Computed values

Crystal; Symmetry; Method; Result
GaRhV6; Pm-3, No. 200; r2SCAN meta-GGA; "shear modulus of elasticity 95.0 GPa; modulus of elasticity 247 GPa; Poisson ratio (ν) 0.30; D_calc 7.43 g cm⁻³; bulk modulus 209 GPa; universal elastic anisotropy index 0.17"
AsCoO6Sb; P-31c, No. 163; HSE06 hybrid DFT; "calculated smallest valence-to-conduction band separation at the same k-point 3.62 eV; calculated energy gap including spin-orbit interaction 3.54 eV"